First-principles data

compound  space group  case  method  remark  result
monoclinic Ga₂O₃  -  Ge incorporated on the Ga sublattice adjacent to an O vacancy (Ge_Ga–V_O)  HSE06  -  (-/+) CTL above the VBM 4.18 eV; (-/+) CTL below the CBM 0.02 eV
Hf₃O₃N₂  Cmcm, no. 63  Nb incorporated on the Hf sublattice (Nb_Hf), 8f lattice site located at 0, 0.14, 0.56  r2SCAN with HSE06 band edges  further charges may be stable  (0/+) CTL above the VBM 3.19 eV; (0/+) CTL below the CBM 1.38 eV; (-/0) CTL above the VBM 3.57 eV; (-/0) CTL below the CBM 1.01 eV; (3-/-) CTL above the VBM 4.14 eV; (3-/-) CTL below the CBM 0.43 eV
Sr6Bi3O2  I4/mmm  neutral Sr vacancy, site 4e at 0 0 0.31, Sr-rich  r2SCAN+rVV10  -  ΔE_f without atomic relaxation 5.69 eV
In₂PdBa₈  C2/m, no. 12  -  r2SCAN  -  In quadrupolar coupling constant C_Q (absolute value) 107 MHz; highest ν_NQR(In) 16.4 MHz
AuPt₂La₂  P4/mbm, no. 127  -  r2SCAN  -  quadrupole asymmetry parameter for lanthanum 0.85; main component V_zz of the EFG tensor at Pt 24.1 ×10²¹ V/m²; quadrupole asymmetry parameter for platinum 0.30
Au₂Ag₃Ge  Imma, no. 74  gold-197 Mössbauer spectra  r2SCAN  -  ΔE_Q(Au) -1.38 mm/s; main component V_zz of the EFG tensor at Au -11.4 ×10²¹ V/m²; quadrupole asymmetry parameter for gold 0.96
ZnSe₂(110) [Pa-3]/LaYO₃(001) [Pnma] junction  -  -  r2SCAN+rVV10  -  dipole-induced potential shift at the interface 0.98 eV
CuPd(110) on AlPO4(10−12) (berlinite structure)  -  -  r2SCAN+rVV10  this method failed a lab check: a work of adhesion's change between two substrates  ideal work of separation 0.69 J/m2; W_adh (upper limit 2 × metal surface energy) 0.69 J/m2; equilibrium contact angle 130 degrees
Ga3AlO6  P-1  interstitial O  HSE06  -  (+/2+) CTL above the VBM 0.40 eV; (+/2+) CTL below the CBM 4.23 eV
antiperovskite AlDy₃C  -  -  HSE06  -  intrinsic conductivity normalised by the relaxation time τ at 300 K 15 ×10¹⁸ per Ω m s; intrinsic conductivity normalised by the relaxation time τ at 600 K 18 ×10¹⁸ per Ω m s; intrinsic conductivity normalised by the relaxation time τ at 900 K 23 ×10¹⁸ per Ω m s
Co₁₀ZrSc  Pmmm, no. 47  -  r2SCAN with spin–orbit coupling  -  orbital moment μ_L of Sc for spins parallel to the a axis -0.037 μB; orbital moment μ_L of Zr for spins parallel to the a axis -0.033 μB; Sc orbital magnetic moment (spin quantization axis along c) -0.019 μB; Zr orbital magnetic moment (spin quantization axis along c) -0.028 μB
GaIn₂Au₆  P-3m1, no. 164  gold-197 Mössbauer spectra  r2SCAN  -  ΔE_Q(Au) 3.05 mm/s; main component V_zz of the EFG tensor at Au 27.2 ×10²¹ V/m²; quadrupole asymmetry parameter for gold 0.59
Na2SeO4  Fddd  at 300 K  r2SCAN  -  lattice thermal conductivity κ_L for 100 nm grains 1.7 W/mK; heat-capacity-weighted anharmonic phonon linewidth as a percentage of frequency 4.8
GaIr₂Ni₈  C2/m, no. 12  iridium-193 Mössbauer spectra  r2SCAN  -  ΔE_Q(Ir) 0.52 mm/s; main component V_zz of the EFG tensor at Ir 3.15 ×10²¹ V/m²; quadrupole asymmetry parameter for iridium 0.64
La8AuGa2  C2/m  -  r2SCAN  -  main component V_zz of the EFG tensor at Au 6.15 ×10²¹ V/m²; quadrupole asymmetry parameter for gold 0.93; Au quadrupolar coupling constant C_Q (absolute value) 81.3 MHz; highest ν_NQR(Au) 46.1 MHz
InCu₂BS₄  I-4, no. 82  neutral In vacancy (V_In), at the In-rich extreme  r2SCAN  ends as Cu on In's site beside a vacancy of Cu  formation enthalpy 1.99 eV
Mn3PtO8  R-3m  -  r2SCAN+U+rVV10  -  1D u_rms(Mn) at 298 K 0.068 angstrom; 1D u_rms(Pt) at 298 K 0.062 angstrom; 1D u_rms(O) at 298 K 0.076 angstrom
Eu2H3Br  P-3m1  -  r2SCAN with spin–orbit coupling  -  MAE/V -2.61 MJ/m³; magnetocrystalline anisotropy energy -0.82 meV per magnetic atom
antimonene/BiOBr van der Waals heterostructure  -  -  HSE06 with a spin-orbit shift  unreliable, as it has next to no gap  calculated band gap E_g of BiOBr 3.008 eV; calculated band gap E_g of antimonene 1.466 eV
In₆Ir  P4/mmm, no. 123  iridium-193 Mössbauer spectra  r2SCAN  -  ΔE_Q(Ir) 0.24 mm/s; main component V_zz of the EFG tensor at Ir 1.54 ×10²¹ V/m²; quadrupole asymmetry parameter for iridium 0.00
Sc₆TeO₁₂  R-3, no. 148  antisite Sc on the Te sublattice (Sc_Te), growth conditions most conducive to defect formation  r2SCAN with HSE06 band edges  -  formation energy (E_F = E_g/2) 1.47 eV
bertrandite (Be₄Si₂O₉H₂)  -  -  r2SCAN  -  upper bound on the ideal switching field 87.7 MV/cm
SrPtGe  I41md  -  r2SCAN  -  main component V_zz of the EFG tensor at Pt -27.1 ×10²¹ V/m²; quadrupole asymmetry parameter for platinum 0.75
CrGeOS  P1  -  r2SCAN  -  occupation n_3d per Cr atom 4.5; band center ε_3d − E_VBM of occupied Cr states -1.87 eV; occupation n_4s per Ge atom 1.5; band center ε_4s − E_VBM of occupied Ge states -7.03 eV; occupation n_4p per Ge atom 1.6; band center ε_4p − E_VBM of occupied Ge states -4.29 eV
LaMnIrGe2  I-4m2  -  r2SCAN with spin–orbit coupling  -  MAE/V 2.50 MJ/m³; magnetocrystalline anisotropy energy 1.5 meV per magnetic atom
MnZnAsO₆  P-31c, no. 163  -  HSE06  -  largest sphere-integrated Mn moment magnitude 2.69 μB; largest sphere-integrated O moment magnitude 0.37 μB
Cu₄Sr₂GeP₃  P-4m2, no. 115  -  r2SCAN  -  B/G 2.28
Pt₂Pd₅Ta  Pbam, no. 55  -  r2SCAN  -  quadrupole asymmetry parameter for tantalum 0.19; main component V_zz of the EFG tensor at Pt -9.82 ×10²¹ V/m²; quadrupole asymmetry parameter for platinum 0.07
BiLuO₄  C2/c, no. 15  holes  HSE06 with spin–orbit coupling  -  S (600 K, doping 1e+18 cm⁻³) 777 μV K⁻¹; S (600 K, doping 1e+19 cm⁻³) 579 μV K⁻¹; S (600 K, doping 1e+20 cm⁻³) 382 μV K⁻¹; S (600 K, doping 1e+21 cm⁻³) 200 μV K⁻¹
NiBaO₂  Cmcm, no. 63  -  GW (G0W0@r2SCAN)  -  calculated energy gap 1.99 eV
In₂Fe₂O₇  Fd-3m, no. 227  -  r2SCAN  -  Θ_CW -301 K
Ga₃Ir₂RuZr₃  P-62m, no. 189  -  r2SCAN  -  main component V_zz of the EFG tensor at Ir 36.8 ×10²¹ V/m²; quadrupole asymmetry parameter for iridium 0.00; Ir quadrupolar coupling constant C_Q (absolute value) 727 MHz; highest ν_NQR(Ir) 363 MHz